DFT (PBEsol) gives the band of the antisymmetric C-H stretch of CH3 bonded to O (the higher in wavenumber of 2 such; 3 modes per cell) at the reacting site after the step O-H* + O-Hf(OMe)3* → (O)2Hf(OMe)2* + MeOH (earlier: Hf(OMe)4 monomer binds at O-H and loses OMe as MeOH) on amorphous SiO2 surface carrying 4.1 × 10¹⁴ OH/cm² (1.5 nm² cell) (remark: such values missed their lab check in r2SCAN+rVV10; one small patch, and a learned potential made the glass; the product may have lower forms) a harmonic wavenumber (intensity-weighted mean) of 2994 cm-1.